Computed values

At the GGA-PBE level, CuAlTe$_{2}$ (copper aluminum telluride) [P3m1] ((0001) biaxial strain, ε = -2%) shows a wavenumber of the lowest-lying optical phonon at the Brillouin zone centre (negative if imaginary) of 34.85 cm-1.
According to r²SCAN, orthorhombic LaScO3 [Pnma] (+1.5% uniaxial strain along [100]) has a wavenumber of the lowest-lying optical phonon at the Brillouin zone centre (negative if imaginary) of 90.94 cm-1.
According to PET-OMat-S (machine-learned potential), Ga2CS [R3m] (+2% uniaxial strain along [0001], other dimensions held) has a wavenumber of the lowest-lying optical phonon at the Brillouin zone centre (negative if imaginary) of 96.03 cm-1.
At the PET-OMat-S (machine-learned potential) level, WMnB$_{8}$ (tungsten manganese boride) [P2/m] shows a wavenumber of the lowest-lying optical phonon at the Brillouin zone centre (negative if imaginary) of 127.2 cm-1.
According to PET-MAD-S 1.6 (machine-learned potential), Pb3 S1 Te2 [I4/mmm] has a wavenumber of the lowest-lying optical phonon at the Brillouin zone centre (negative if imaginary) of -97.11 cm-1.
At the PET-OMat-S (machine-learned potential) level, delafossite CuInO2 [R-3m] (-3% biaxial strain in the (0001) plane, other dimensions held) shows a wavenumber of the lowest-lying optical phonon at the Brillouin zone centre (negative if imaginary) of 118.7 cm-1.
According to MACE-MPA-0 (machine-learned potential), intermetallic Fe$_{2}$Co$_{3}$Pd$_{3}$ [Fmmm] has a wavenumber of the lowest-lying optical phonon at the Brillouin zone centre (negative if imaginary) of 60.13 cm-1.
According to GGA-PBE, intermetallic Ni$_{2}$In$_{3}$ [P$\bar{3}$m1] ((0001) biaxial strain, ε = +2%) has a wavenumber of the lowest-lying optical phonon at the Brillouin zone centre (negative if imaginary) of 96.07 cm-1.
At the SevenNet-l3i5 (machine-learned potential) level, Mn$_{3}$Co$_{3}$GaSi (manganese cobalt gallium silicide) [P4mm] (remark: doubtful: it relaxed to a cell whose proportions differ from the given one's by over 8%) shows a wavenumber of the lowest-lying optical phonon at the Brillouin zone centre (negative if imaginary) of 126.2 cm-1.
According to GGA-PBEsol, WO3 [P4/nmm] (-4.5% biaxial strain in the (110) plane, other dimensions held) has a wavenumber of the lowest-lying optical phonon at the Brillouin zone centre (negative if imaginary) of -310.1 cm-1.
According to SevenNet-0+D3(BJ) (machine-learned potential), CuPt-ordered GaP$_{0.5}$As$_{0.5}$ [R3m] has a wavenumber of the lowest-lying optical phonon at the Brillouin zone centre (negative if imaginary) of 73.65 cm-1.
According to GGA-PBEsol, CdZnSeO [I212121] has a wavenumber of the lowest-lying optical phonon at the Brillouin zone centre (negative if imaginary) of 44.28 cm-1.
At the PBE+D3(BJ) level, ordered W$_{0.5}$Mo$_{0.5}$Se$_{2}$ [Pmma] ((001) biaxial strain, ε = +1%) shows a wavenumber of the lowest-lying optical phonon at the Brillouin zone centre (negative if imaginary) of 25.14 cm-1.
According to GGA-PBEsol, YSc$_{2}$AlN$_{4}$ (yttrium scandium aluminum nitride) [Pm] has a wavenumber of the lowest-lying optical phonon at the Brillouin zone centre (negative if imaginary) of 98.75 cm-1.
According to GGA-PBEsol, Sc$_{3}$InAl$_{2}$N$_{6}$ (scandium indium aluminum nitride) [P3m1] (external pressure of 4 GPa) has a wavenumber of the lowest-lying optical phonon at the Brillouin zone centre (negative if imaginary) of 95.93 cm-1.
At the GGA-PBE level, Hg3 S1 Se1 Te1 [P3m1] shows a wavenumber of the lowest-lying optical phonon at the Brillouin zone centre (negative if imaginary) of 18.16 cm-1.
According to MACE-MPA-0 (machine-learned potential), intermetallic W$_{6}$RuPt [P4/mmm] has a wavenumber of the lowest-lying optical phonon at the Brillouin zone centre (negative if imaginary) of 31.29 cm-1.
At the SevenNet-0 (machine-learned potential) level, hcp Sn [P63/mmc] (at 4.5 GPa) shows a wavenumber of the lowest-lying optical phonon at the Brillouin zone centre (negative if imaginary) of 35.88 cm-1.
According to GGA-PBEsol, BaPbHf$_{2}$O$_{6}$ (barium lead hafnium oxide) [Pmm2] (uniaxial [001] strain of +2.4%, laterally clamped) has a wavenumber of the lowest-lying optical phonon at the Brillouin zone centre (negative if imaginary) of 39.27 cm-1, a mean clamped-ion dielectric constant of 5.262 and a long-wavelength refractive index n$_{∞}$ averaged over polarisation directions of 2.294.
At the CHGNet 0.3.0 (machine-learned potential) level, Hg1 S1 Se1 Zn1 [R3m] ((0001) biaxial strain, ε = +2%) shows a wavenumber of the lowest-lying optical phonon at the Brillouin zone centre (negative if imaginary) of 21.73 cm-1.
According to PET-OMat-S (machine-learned potential), intermetallic ZrVMo$_{2}$ [P2/m] has a wavenumber of the lowest-lying optical phonon at the Brillouin zone centre (negative if imaginary) of 132.8 cm-1.
According to PET-OMat-S (machine-learned potential), Be2 Hg1 S1 Te2 [P3m1] has a wavenumber of the lowest-lying optical phonon at the Brillouin zone centre (negative if imaginary) of 25.24 cm-1.
According to GGA-PBE, Mg3ZnO4 [P-43m] (-1% biaxial strain in the (001) plane) has a wavenumber of the lowest-lying optical phonon at the Brillouin zone centre (negative if imaginary) of 176.5 cm-1, a mean clamped-ion dielectric constant of 3.350, a long-wavelength refractive index n$_{∞}$ averaged over polarisation directions of 1.830 and a birefringence (n$_{e}$ − n$_{o}$) of -0.003.
According to GGA-PBEsol, TaGe$_{2}$ (tantalum germanide) [I4/mmm] (external pressure of 3 GPa) has a wavenumber of the lowest-lying optical phonon at the Brillouin zone centre (negative if imaginary) of 176.1 cm-1.
According to MACE-MPA-0 (machine-learned potential), PbFe$_{2}$TiO$_{6}$ (lead iron titanium oxide) [R3] has a wavenumber of the lowest-lying optical phonon at the Brillouin zone centre (negative if imaginary) of 83.98 cm-1.
At the GGA-PBEsol level, Al2PAs [R3m] (-1.2% biaxial strain in the (11-20) plane) shows a wavenumber of the lowest-lying optical phonon at the Brillouin zone centre (negative if imaginary) of 81.41 cm-1 and a mean clamped-ion dielectric constant of 8.865.
At the rVV10 level, CdNiCl$_{4}$ (cadmium nickel chloride) [C2/m] (-2.4% uniaxial deformation along [010]) shows a wavenumber of the lowest-lying optical phonon at the Brillouin zone centre (negative if imaginary) of 73.84 cm-1.
At the SevenNet-0 (machine-learned potential) level, Al1 As1 Ga1 N1 [P$\bar{6}$m2] (remark: doubtful: it relaxed to a cell whose proportions differ from the given one's by over 8%) shows a wavenumber of the lowest-lying optical phonon at the Brillouin zone centre (negative if imaginary) of -264.5 cm-1.
According to BLYP+D3(BJ), alpha-MgCl2 [R-3m] (at 4 GPa) has a wavenumber of the lowest-lying optical phonon at the Brillouin zone centre (negative if imaginary) of 181.2 cm-1.
At the PET-OMAD-S (machine-learned potential) level, tetragonal PbTiO$_{3}$ shows a wavenumber of the lowest-lying optical phonon at the Brillouin zone centre (negative if imaginary) of 90.08 cm-1.
At the SevenNet-l3i5 (machine-learned potential) level, PbZnSe$_{2}$ (lead zinc selenide) [R$\bar{3}$m] shows a wavenumber of the lowest-lying optical phonon at the Brillouin zone centre (negative if imaginary) of -64.63 cm-1.
According to optB86b-vdW, rutile HfO$_{2}$ has a wavenumber of the lowest-lying optical phonon at the Brillouin zone centre (negative if imaginary) of 95.69 cm-1.